## Cd3MnSe4 in P-42m, #111
r²SCAN+rVV10 results
remark: doubtful: it includes the strain energy of another functional's geometry
formation energy per atom: -0.8 eV/atom

## CoZrGe2 in P4/nmm, #129
HSE06 results
K0: 141 GPa